- SrBe2N2 (I4/mcm): r2SCAN meta-GGA r2SCAN-calculated ε_inf 4.66
- Cs3Nb(O2)4 (I-42m): r2SCAN meta-GGA r2SCAN-calculated ε_inf 2.81
- YSbBr6 (R3): r2SCAN meta-GGA r2SCAN-calculated ε_inf 4.20
- FeOCl-type ZrNBr: r2SCAN meta-GGA r2SCAN-calculated ε_inf 5.18
- defect chalcopyrite HgAl2S4: r2SCAN meta-GGA r2SCAN-calculated ε_inf 5.22
- Li4MoO5 (P-1): r2SCAN meta-GGA r2SCAN-calculated ε_inf 3.88
- Be3WN4 (Pmn21): r2SCAN meta-GGA r2SCAN-calculated ε_inf 5.86
- α-BaZr(PO4)2: r2SCAN meta-GGA r2SCAN-calculated ε_inf 2.89
- ZnPt(CN)4 (P-42m): r2SCAN meta-GGA r2SCAN-calculated ε_inf 3.25
- B8 BaO: r2SCAN meta-GGA r2SCAN-calculated ε_inf 4.18 [experiment: BaO (Fm-3m): electronic permittivity 4 (square of refractive index)]
- KGa3 (I-4m2): r2SCAN meta-GGA r2SCAN-calculated ε_inf 26.37
- Sr4SnTe5 (Imm2): r2SCAN meta-GGA r2SCAN-calculated ε_inf 7.71
- LiGeBS4 (I-4): r2SCAN meta-GGA r2SCAN-calculated ε_inf 5.57
- RbBiO2 (C2/c): r2SCAN meta-GGA r2SCAN-calculated ε_inf 3.57
- RbHS (P21/m): r2SCAN meta-GGA r2SCAN-calculated ε_inf 2.70
- polar orthorhombic ZrO2: r2SCAN meta-GGA r2SCAN-calculated ε_inf 5.04 [experiment: ZrO2 (tetragonal, P42/nmc): electronic permittivity 4.9 (average over directions)]